First-principles data

Calculations on the (12-1) facet of Ca2MnO6V (P21/m) (top layer half a layer of O, then half a layer of O and O) with r2SCAN+U yield a tensile surface stress averaged over directions of -0.2 N/m.
With r2SCAN+U, we obtain for the (100) surface of KV(SO4)2 (C2/m) (ending in O over O) a tensile surface stress averaged over directions of 0.5 N/m.
With r2SCAN, we obtain for the (010) surface of LiInW2O8 (C2/c) (ending in 4 O over In) a tensile surface stress averaged over directions of 0.8 N/m.
With r2SCAN, we obtain for the (100) facet of AuY3 (Pnma) (top layer 2 Y, then Au) a tensile surface stress averaged over directions of 0.9 N/m.
Calculations on the (010) facet of As4Sc5Te (Immm) (top layer As4Sc5Te, then As4Sc5Te) with r2SCAN yield a tensile surface stress averaged over directions of 1.6 N/m.
Calculations on the (10-11) facet of Ag2YZn3 (P6/mmm) (top layer half a layer of Zn, then Ag) with r2SCAN yield a tensile surface stress averaged over directions of 0.5 N/m.
Calculations on the (110) facet of tetragonal Si2W (I4/mmm) (top layer Si2W, then Si2W) with r2SCAN yield a tensile surface stress averaged over directions of 2.4 N/m.
With r2SCAN, we obtain for the (001) facet of Cu2ErSi2 (I4/mmm) (top layer half a layer of Er, then Si) a tensile surface stress averaged over directions of 0.8 N/m.
Calculations on the (111) facet of rock-salt DySb (top layer half a layer of Dy, then Sb) with r2SCAN+rVV10 yield a tensile surface stress averaged over directions of -0.6 N/m.
With r2SCAN, we obtain for the (10-10) facet of CuGaZr (P63/mmc) (top layer CuGa, then 2 Zr) a tensile surface stress averaged over directions of 3.0 N/m.
Calculations on the (001) facet of Al3Ho2Si2 (C2/m) (top layer half a layer of Al, then Al and Ho) with r2SCAN yield a tensile surface stress averaged over directions of 0.4 N/m.
With r2SCAN, we obtain for the (103) facet of Cu2LuSi2 (I4/mmm) (top layer Cu, then Si) a tensile surface stress averaged over directions of 0.9 N/m.